1. Be6Cu3Co5 (P4/mmm, tetragonal): GGA-PBEsol E_form -0.21 eV/atom
2. PdGe (P213, cubic): r²SCAN E_form -0.27 eV/atom
3. MgCu2SiTe4 (I-42m, tetragonal): r²SCAN E_form -0.34 eV/atom
4. GeTaWS7 (P1, triclinic): r2SCAN+rVV10 E_form -0.71 eV/atom
5. MoTe (P63/m): r2SCAN+rVV10 E_form -0.24 eV/atom
6. Tl2MoO6 (Pbcn): r²SCAN E_form -1.36 eV/atom
7. ScMgSbO5 (Cmc21, orthorhombic): r²SCAN E_form -2.65 eV/atom
8. MoIrO5 (Cc, monoclinic): r2SCAN+rVV10 E_form -1.57 eV/atom
9. GeNb2O5 (P-1, triclinic): r²SCAN E_form -2.48 eV/atom
10. AuRuTa2 (P4/mmm, tetragonal): r²SCAN E_form -0.23 eV/atom
11. Al2Ge2O7 (P-1): r²SCAN E_form -2.47 eV/atom
12. Sc2B3N5 (Imm2, orthorhombic): r²SCAN E_form -1.41 eV/atom